We ran HSE06@PBE on a sheet of rhombohedral Li₂ReCl₆ (No. 148) (2 layers thick) and found that its calculated band-gap energy is 2.83 eV. We ran r2SCAN+D3(BJ)-ATM on the (010) surface of LaTaO4 (P2/c) (11.3 Å film) and found that its calculated band-gap energy is 4.42 eV. We ran PW91 on the (10-10) trigonal Sc₂GaN₃ surface (No. 164) (8.2 Å thin film) and found that its electron affinity (EA) is 3.23 eV. When the (0 0 1) rutile tungsten dioxide surface (No. 136) (9.3 Å thin film) is calculated with GGA-PBEsol, the work function φ is 3.39 eV. Measurements on WO2 (P21/c) find a work function of 4.95 eV.